Simulation summary

Mg3LaY2Ag3 [Amm2]
functional: r²SCAN
near-Fermi-level density of states (DOS, window half-width ≈ 0.4 eV): 0.795 states/eV per atom
mixing enthalpy with respect to P-62m MgLaAg and P-62m MgYAg: 6.514 meV atom⁻¹

In3Se4 [P-43m]
functional: LDA
near-Fermi-level density of states (DOS, window half-width ≈ 0.4 eV): 0.363 states/eV per atom
VRH shear modulus G: 5.98 GPa
Hill Young's modulus EH: 16.72 GPa
elastic constant C11: 32.70 GPa
elastic constant C12: 25.18 GPa
elastic constant C44: 8.15 GPa

La2Au3Cu [Pmm2], Au-site Pt (Pt_Au) (next to 3 Au), 1-in-12 replacement
functional: r²SCAN
near-Fermi-level density of states (DOS, window half-width ≈ 0.4 eV): 0.658 states/eV per atom

Bi5S8 [F-43m], S-site O (O_S) (3-fold site), 1-in-16 replacement
functional: HISS
remark: doubtful: the cells may differ in a second way, such as a distortion that only some of them made, so their differences needn't come from the stated change
near-Fermi-level density of states (DOS, window half-width ≈ 0.4 eV): 0.053 states/eV per atom

Th5Pb4 [P6_3/mcm], Pb-site Bi (Bi_Pb) (8-fold site), 1-in-16 replacement
functional: HSE06
near-Fermi-level density of states (DOS, window half-width ≈ 0.4 eV): 0.573 states/eV per atom

gold (Au), Na on a lattice site (Na_Au), 1-in-27 replacement
functional: PBEsol
remark: doubtful
near-Fermi-level density of states (DOS, window half-width ≈ 0.4 eV): 0.281 states/eV per atom

Y8AsP3Te4 [R-3m]
functional: r²SCAN+SOC
near-Fermi-level density of states (DOS, window half-width ≈ 0.4 eV): 0.347 states/eV per atom

In4Sb3Se [I-42m]
functional: r²SCAN
near-Fermi-level density of states (DOS, window half-width ≈ 0.4 eV): 0.290 states/eV per atom

YBiSe [P4/nmm], Se-site S (S_Se), x_S = 12.5%
functional: MS-PBEl
remark: doubtful: the k-mesh, or the interpolation on it, may be too coarse
near-Fermi-level density of states (DOS, window half-width ≈ 0.4 eV): 0.134 states/eV per atom

URuAl [P-62m], neutral Al interstitial (Al_i), 27 atoms per supercell
functional: r²SCAN
near-Fermi-level density of states (DOS, window half-width ≈ 0.4 eV): 1.033 states/eV per atom
spin polarization ratio near the Fermi energy: 32.81 %
net magnetic moment of the simulation cell (spin only): 14.77 μB
maximum local spin moment: 2.147 μB

Ca3Ga2Ge4 [C2/m], As substituting for Ge (next to 1 Ga and 2 Ge), 1 in 12
functional: r²SCAN
near-Fermi-level density of states (DOS, window half-width ≈ 0.4 eV): 0.225 states/eV per atom

Nb4MoSi3 [C2/c], neutral Nb-on-Mo antisite (Nb_Mo), 32 atoms per supercell
functional: r²SCAN+SOC
near-Fermi-level density of states (DOS, window half-width ≈ 0.4 eV): 0.540 states/eV per atom

PdPtNi2Ge2 [P4mm], Pd-site Cu (Cu_Pd), 1-in-4 replacement
functional: r²SCAN
near-Fermi-level density of states (DOS, window half-width ≈ 0.4 eV): 0.279 states/eV per atom

NbWMo2Te8 [P-6m2]
functional: r²SCAN
near-Fermi-level density of states (DOS, window half-width ≈ 0.4 eV): 0.295 states/eV per atom

ZrTi2N [Cmmm], Ti-site Nb (Nb_Ti), 1-in-18 replacement
functional: r²SCAN
near-Fermi-level density of states (DOS, window half-width ≈ 0.4 eV): 0.535 states/eV per atom

full-Heusler Co2FeSi, Co-site Rh (Rh_Co), 1-in-16 replacement
functional: PBEsol
near-Fermi-level density of states (DOS, window half-width ≈ 0.4 eV): 1.081 states/eV per atom
spin polarization ratio near the Fermi energy: -66.16 %
net magnetic moment of the simulation cell (spin only): 41.69 μB
maximum local spin moment: 2.726 μB